{"formula": "wurtzite AlN co-doped with In (4.17% of cation sites) and Y (4.17% of cation sites)", "case": "stress-free, one quasi-random Al44In2Y2N48 cell, uniform polarization reversal through the layered hexagonal structure", "xc": "DFT-LDA", "remark": "not checked against measurements", "ΔEsw (switching barrier) [meV per formula unit]": 204.9, "end-point energy difference of the switching path (final minus initial) at fixed dopant arrangement [meV per formula unit]": 2.4, "spontaneous polarization Ps (half the switched charge along c) [μC/cm2]": 130.9}
{"formula": "polar o-HfO2 with 6.25% of the cations replaced by Ti", "case": "(001) film at +1% biaxial strain, one quasi-random Hf30Ti2O64 cell, uniform polarization reversal with oxygen crossing the cation planes, through Pbcm", "xc": "r2SCAN+rVV10", "remark": "not checked against measurements", "ΔEsw (switching barrier) [meV per formula unit]": 159.6, "end-point energy difference of the switching path (final minus initial) at fixed dopant arrangement [meV per formula unit]": 0.1, "spontaneous polarization Ps (half the switched charge along c) [μC/cm2]": 71.3}
{"formula": "Hf0.5Zr0.5O2 (Pca2₁)", "case": "(011) film at +2% biaxial strain, one quasi-random Hf16Zr16O64 cell, uniform polarization reversal with oxygen crossing the cation planes, through Pbcm", "xc": "DFT-LDA", "remark": "not checked against measurements", "ΔEsw (switching barrier) [meV per formula unit]": 145.9, "spontaneous polarization Ps (half the switched charge along c) [μC/cm2]": 68.9}
{"formula": "polar orthorhombic (Pca21) HfO2 with Y on 9.38% of the cation sites and V on 9.38% of the cation sites", "case": "stress-free, one quasi-random Hf26Y3V3O64 cell, uniform polarization reversal with the polar and spacer layers swapping roles", "xc": "r2SCAN+rVV10", "remark": "not checked against measurements; another path to the same state is lower", "ΔEsw (switching barrier) [meV per formula unit]": 49.5}
{"formula": "polar orthorhombic (Pca21) HfO2 with Y on 6.25% of the cation sites and Nb on 6.25% of the cation sites", "case": "(001) film at 0% biaxial strain, one quasi-random Hf28Y2Nb2O64 cell, uniform polarization reversal with oxygen crossing the cation planes, through Pbcm", "xc": "GGA-PBEsol", "remark": "not checked against measurements", "ΔEsw (switching barrier) [meV per formula unit]": 160.5, "end-point energy difference of the switching path (final minus initial) at fixed dopant arrangement [meV per formula unit]": 0.8, "spontaneous polarization Ps (half the switched charge along c) [μC/cm2]": 67.7}
{"formula": "wurtzite AlN with P on 4.17% of the anion sites", "case": "stress-free, Al48P2N46 cell, lowest unconstrained path found for polarization reversal in 48 formula units", "xc": "DFT-LDA", "remark": "not checked against measurements", "ΔEsw (switching barrier) [meV per formula unit]": 94.6}
{"formula": "wurtzite AlN co-doped with Mg (16.7% of cation sites) and Zr (16.7% of cation sites)", "case": "(0001) film at -3% biaxial strain, one quasi-random Al32Mg8Zr8N48 cell, uniform polarization reversal through the layered hexagonal structure", "xc": "HSE06 on r2SCAN+rVV10 geometries", "remark": "not checked against measurements", "ΔEsw (switching barrier) [meV per formula unit]": 466.3}
{"formula": "cation–anion codoped Pca2₁ Hf0.5Zr0.5O2 (Al on 3.12% of cation sites, H on 1.56% of anion sites)", "case": "stress-free, one quasi-random Zr16Hf15AlO63H cell, uniform polarization reversal through the tetragonal structure", "xc": "r²SCAN", "remark": "not checked against measurements", "ΔEsw (switching barrier) [meV per formula unit]": 50.1, "end-point energy difference of the switching path (final minus initial) at fixed dopant arrangement [meV per formula unit]": 14.3, "spontaneous polarization Ps (half the switched charge along c) [μC/cm2]": 49.6}